Q: What does r2SCAN+rVV10 give for a 4-layer stack of MoSi2N4 in AbBcBbA CaAbAaC AbBcBbA BcCaCcB stacking (stacking sequence read from the bottom up, capital letters denote anions)?
A: The interlayer distance between the facing atomic planes of layers 1 and 2 from the bottom is 2.991 Å, the interlayer distance between the facing atomic planes of layers 2 and 3 from the bottom is 2.988 Å and the interlayer distance between the facing atomic planes of layers 3 and 4 from the bottom is 2.991 Å.

Q: What does optB86b-vdW give for GaSe, 4 layers, AbbA CaaC BccB CbbC stacking order (stacking sequence read from the bottom up, capital letters denote anions) (remark: not checked against measurements; sensitive to the choice of valence shells)?
A: The interlayer distance between the facing atomic planes of layers 1 and 2 from the bottom is 3.211 Å, the interlayer distance between the facing atomic planes of layers 2 and 3 from the bottom is 3.207 Å and the interlayer distance between the facing atomic planes of layers 3 and 4 from the bottom is 3.243 Å.

Q: What does rev-vdW-DF2 give for a 6-layer stack of WSe2 in AbA CaC AbA CaC AbA BcB stacking (sites lettered from the bottom, anions in capitals) (remark: not checked against measurements; sensitive to the choice of valence shells)?
A: The interlayer distance between the facing atomic planes of layers 1 and 2 from the bottom is 3.184 Å, the interlayer distance between the facing atomic planes of layers 2 and 3 from the bottom is 3.183 Å, the interlayer distance between the facing atomic planes of layers 3 and 4 from the bottom is 3.184 Å, the interlayer distance between the facing atomic planes of layers 4 and 5 from the bottom is 3.184 Å and the interlayer distance between the facing atomic planes of layers 5 and 6 from the bottom is 3.184 Å.

Task: estimate the r2SCAN+rVV10 result for a 5-layer MoSe2 multilayer stacked AbA BcB CaC AbA CaC from the bottom up (stacking sequence read from the bottom up, capital letters denote anions).
Answer: interlayer distance between the facing atomic planes of layers 1 and 2 from the bottom 3.251 Å, interlayer distance between the facing atomic planes of layers 2 and 3 from the bottom 3.244 Å, interlayer distance between the facing atomic planes of layers 3 and 4 from the bottom 3.244 Å and interlayer distance between the facing atomic planes of layers 4 and 5 from the bottom 3.251 Å